DFT results

Sc2Au3 (No. 139) | r2SCAN meta-GGA | shear elastic modulus 44 GPa | elastic modulus (E) 118 GPa
tetragonal TaNi3, (111) surface plane, ISPIN = 1 | r²SCAN+rVV10 | vacuum work function 4.57 eV
LiSn3 (No. 139), (211) surface plane | r²SCAN+rVV10 | vacuum work function 4.10 eV
wurtzite aluminum nitride, Be substitutional on Al (Be_Al) | r²SCAN, against HSE06's band edges | energy separation between the deepest defect level and the nearest band edge 1.33 eV | acceptor ionisation energy (EA − EV) 1.33 eV | classical capture barrier height in the configuration coordinate diagram 2.17 eV
AlB2-type tantalum diboride, (11-22) surface plane | DFT-LDA | vacuum work function 4.61 eV [expt.: TaB2 (P6/mmm): work function 4.09 eV (298 K)]
MgCu26 (Fm-3m) | r2SCAN meta-GGA | volumetric mass density 8.87 g/cm^3 | E_compound − E_competing phases 18 meV/atom | cohesive energy of the solid 3.81 eV per atom | Fermi-level density of states 0.29 per eV per atom
Ga16PN15 (No. 156) | r²SCANh | V/N 11.8 A^3/atom
oldhamite (calcium sulfide) | r2SCAN meta-GGA | enthalpy of formation -2.46 eV per atom [expt.: formation enthalpy -476.4 kJ/mol (298 K)]
β-lithium phosphate | r2SCAN meta-GGA | elongation of the Wulff shape 1.54 | flatness of the equilibrium crystal shape 1.16 | Wulff area fraction of the main facet family 53 % | weighted surface energy γ̄ (Wulff shape) 0.67 J m-2 | energy of formation of a 5 nm nanocrystal -2.531 eV per atom | sphericity of the Wulff shape 0.85
L21 Cu2HfAl, (211) surface plane | r²SCAN+rVV10 | vacuum work function 4.02 eV
HfCu2Zn (Fm-3m) | r²SCAN+rVV10 | K0 150 GPa
β-gallium oxide, Si substitutional on Ga (Si_Ga) | a hydrogen-like model (on r²SCAN's band mass) (remark: a hydrogen-like estimate) | depth of the defect donor level from the conduction band edge (HSE06 hybrid functional) 0.03 eV | min(ET − EV, EC − ET) for the deepest defect level in HSE06 0.03 eV
ZrAu2Zn (No. 225), (331) surface plane | r²SCAN+rVV10 | surface energy per unit area 1.66 J m-2
ZrCu2Zn (Fm-3m), (211) surface | r²SCAN+rVV10 | vacuum work function 4.12 eV
Ga27As26S (No. 216) | r2SCAN meta-GGA | shear elastic modulus 39 GPa | elastic modulus (E) 98 GPa
CuMg26O27 (No. 139) | r2SCAN meta-GGA (remark: the magnetic order is undecided) | net magnetic moment μ 0.02 μ_B/atom